Calculated properties

When solid Hf(C12H20N)(C7H7) (C12H20N has SMILES CC(C)(C)c1ccc(C(C)(C)C)[n-]1, C7H7 has SMILES C1=CC=C[CH-]C=C1) (molecular crystal, P21/c symmetry, primitive-cell Z = 4, hypothetical structure with the Zr analogue as template) is calculated with PBE0-D4//rev-vdW-DF2 (remark: the same calculation in rev-vdW-DF2 missed its lab check on differences between like compounds), the electronic sublimation energy (no vibrational corrections) is 100.7 kJ/mol, the heat of sublimation at 298 K (approximated as static energy − 2RT) is 95.8 kJ/mol and the D4 dispersion correction to the static sublimation energy is 112.9 kJ/mol. When solid In(C6H14NS)2Cl (C6H14NS has SMILES CN(C)CC(C)(C)[S-]) (molecular solid, space group P212121, 4 formula units in the primitive cell) is calculated with PBE0-D4//rev-vdW-DF2 (remark: the same calculation in rev-vdW-DF2 missed its lab check on differences between like compounds), the electronic sublimation energy (no vibrational corrections) is 117.6 kJ/mol, the heat of sublimation at 298 K (approximated as static energy − 2RT) is 112.6 kJ/mol and the D4 dispersion correction to the static sublimation energy is 115.5 kJ/mol. When the sublimation Cu3(C5H4F3N2)3(s) → Cu3(C5H4F3N2)3(g) (C5H4F3N2 has SMILES Cc1cc(C(F)(F)F)n[n-]1) (molecular crystal, space group Cc, 2 formula units per primitive cell) is calculated with PBE0-D4//rev-vdW-DF2 (remark: the same calculation in rev-vdW-DF2 missed its lab check on differences between like compounds), the electronic sublimation energy (no vibrational corrections) is 169.9 kJ/mol, the heat of sublimation at 298 K (approximated as static energy − 2RT) is 165.0 kJ/mol and the D4 dispersion correction to the static sublimation energy is 182.0 kJ/mol. When solid Ir(C15H27Si)(C6H10) (C15H27Si has SMILES Cc1c(C)c([Si](C)(C)C(C)(C)C)[c-](C)c1C, C6H10 has SMILES C=C(C)C(=C)C) (molecular crystal, P-1 symmetry, primitive-cell Z = 2, hypothetical structure with the Rh analogue as template) is calculated with r2SCAN+rVV10//rev-vdW-DF2 (remark: the same calculation in rev-vdW-DF2 missed its lab check on differences between like compounds), the electronic sublimation energy (no vibrational corrections) is 132.1 kJ/mol and the heat of sublimation at 298 K (approximated as static energy − 2RT) is 127.1 kJ/mol. When solid Ga(C6H15Sb)(tBu)3 (C6H15Sb has SMILES C[CH2][Sb]([CH2]C)[CH2]C) (molecular solid, P21/c, 4 f.u. per primitive cell) is calculated with rev-vdW-DF2 (remark: this method missed its lab check on differences between like compounds; this functional's sublimation energies depend on the pseudopotentials), the electronic sublimation energy (no vibrational corrections) is 128.1 kJ/mol, the heat of sublimation at 298 K (approximated as static energy − 2RT) is 123.2 kJ/mol, the negative of the intermolecular contribution to the lattice energy (−U_inter) is 130.1 kJ/mol and the negative of the intramolecular strain energy in the crystal is -2.0 kJ/mol. We ran r2SCAN+rVV10//rev-vdW-DF2 on solid Mo(C5H4tBu)2Br2 (molecular solid, space group P21212, 2 formula units in the primitive cell) (remark: the same calculation in rev-vdW-DF2 missed its lab check on differences between like compounds) and found that its electronic sublimation energy (no vibrational corrections) is 162.2 kJ/mol and its sublimation enthalpy ΔH_sub at 298 K is 157.6 kJ/mol. We ran PBE0-D4//rev-vdW-DF2 on the sublimation Al2(NMe2)4(Me)2(s) → Al2(NMe2)4(Me)2(g) (molecular lattice, sp. gr. P21/c, primitive-cell Z = 4, hypothetical packing borrowed from the Ga congener, ordered version of a disordered structure) (remark: the same calculation in rev-vdW-DF2 missed its lab check on differences between like compounds) and found that its electronic sublimation energy (no vibrational corrections) is 89.0 kJ/mol, its heat of sublimation at 298 K (approximated as static energy − 2RT) is 84.1 kJ/mol and its D4 dispersion correction to the static sublimation energy is 101.3 kJ/mol. We ran PBE0-D4//rev-vdW-DF2 on the sublimation 1/2 Zr2(acac)2(OiPr)6(s) → ZrC14H28O5(g) (molecular crystal, space group P-1, 1 formula unit per primitive cell) (remark: the same calculation in rev-vdW-DF2 missed its lab check on differences between like compounds; the volume may be wrong, to judge by measurements) and found that its electronic sublimation energy (no vibrational corrections) is 148.4 kJ/mol and its sublimation enthalpy ΔH_sub at 298 K is 144.9 kJ/mol. We ran r2SCAN+rVV10//rev-vdW-DF2 on the sublimation 1/4 Zn4(dmae)4(Me)4(s) → ZnC5H13NO(g) (molecular solid, P42/n, 2 f.u. per primitive cell) (remark: the same calculation in rev-vdW-DF2 missed its lab check on differences between like compounds) and found that its electronic sublimation energy (no vibrational corrections) is 145.2 kJ/mol and its sublimation enthalpy ΔH_sub at 298 K is 140.4 kJ/mol. When the solid-to-gas transition of ZrCl4 (chain structure, P2/c, Z = 2 (primitive cell)) is calculated with r2SCAN+rVV10//rev-vdW-DF2 (remark: the same calculation in rev-vdW-DF2 missed its lab check on differences between like compounds), the electronic sublimation energy (no vibrational corrections) is 110.2 kJ/mol and the sublimation enthalpy ΔH_sub at 298 K is 105.4 kJ/mol. We ran rev-vdW-DF2 on the sublimation Ir2(C3H3N2)2(CO)4(s) → Ir2(C3H3N2)2(CO)4(g) (C3H3N2 has SMILES c1cn[n-]c1) (molecular crystal, space group Pnma, 4 formula units per primitive cell, hypothetical packing copied from the Rh analogue) (remark: this method missed its lab check on differences between like compounds; this functional's sublimation energies depend on the pseudopotentials) and found that its electronic sublimation energy (no vibrational corrections) is 111.7 kJ/mol, its heat of sublimation at 298 K (approximated as static energy − 2RT) is 106.7 kJ/mol, its negative of the intermolecular contribution to the lattice energy (−U_inter) is 116.8 kJ/mol and its negative of the intramolecular strain energy in the crystal is -5.1 kJ/mol. We ran r2SCAN+rVV10//rev-vdW-DF2 on solid Ti(C8H13O3)2(OiPr)2 (C8H13O3 has SMILES CC([O-])=CC(=O)OC(C)(C)C) (molecular lattice, sp. gr. C2/c, primitive-cell Z = 2, hypothetical packing borrowed from the Zr congener, ordered version of a disordered structure) (remark: the same calculation in rev-vdW-DF2 missed its lab check on differences between like compounds) and found that its electronic sublimation energy (no vibrational corrections) is 131.0 kJ/mol and its heat of sublimation at 298 K (approximated as static energy − 2RT) is 126.1 kJ/mol.